1. V2Pd8As (No. 71): r2SCAN electronic DOS at the Fermi energy 0.61 per eV per atom